orthorhombic YCo2Ni3Si3 (Cmcm) by r2SCAN -> E_f -0.60 eV per atom
NpGa2 (P6/mmm) by r2SCAN -> E_f -0.55 eV per atom
triclinic KBiP2O7 (P1) by r2SCAN -> E_f -2.23 eV per atom
MgCd3 (R-3m) by r2SCAN -> E_f -0.02 eV per atom; vs lab value: MgCd3 (P63/mmc): formation enthalpy -20.8 kJ/mol (298 K)
hexagonal NaAgF2 (P63/mmc) by r2SCAN -> E_f -2.06 eV per atom
orthorhombic MnGa2O4 (Imma) by r²SCAN+U -> E_f -2.10 eV per atom
orthorhombic Ba2Hf3O8 (Cmmm) by r²SCANh -> E_f -3.68 eV per atom
monoclinic C4O4N2SBr2 (C2/c) by r²SCAN+D4 -> E_f 0.08 eV per atom